{"compound": "bare hexagonal La2O3(0001)", "system": "C atom (bonded to H and 2 C, and to La of the surface) of intact adsorbed acetylacetone (enol), coverage 0.83 per nm²", "method": "PBEsol ΔSCF on r²SCAN+rVV10 geometries", "remark": "its lab check passed, but had no case like this; at best metastable, as a reacted form is lower; a little less sure, as it converged slowly", "C 1s core ionization energy (relative to the vacuum level of the surface with no adsorbate, calibrated using one experimental peak) [eV]": 288.36}
{"compound": "individual niobium atom adsorbed on W(110) bearing a (2×1) adlayer of oxygen in threefold-coordinated hollows at half-monolayer coverage", "system": "including any reaction with the surface", "method": "RPBE", "remark": "the same calculation in r2SCAN+rVV10 missed its lab check; it reacts with the surface, and a lower structure may well be missing", "E_bind vs. free atom (> 0 if bound) [eV]": 5.51}
{"compound": "amorphous Ga-Zn oxide (Ga:Zn = 1:1)", "system": "Ga atom (bonded to 4 O at 1.79 to 1.93 Å), defect-free, quenched sample 4", "method": "HSE06 on r²SCAN geometries", "remark": "such values missed their lab check; a learned potential made the glass", "⁷¹Ga quadrupolar coupling constant C_Q [MHz]": -26.7}
{"compound": "CH3CH(CH3)CH3 adsorbate on D0₂₃-type ZrAl3(110), Al termination", "method": "r²SCAN+rVV10//rev-vdW-DF2", "remark": "the same calculation in rev-vdW-DF2 missed its lab check", "surface binding energy of the adsorbate, Eb (negative if bound) [eV]": -0.34, "formation energy with CH4(g) and H2(g) as reference states [eV]": 1.81}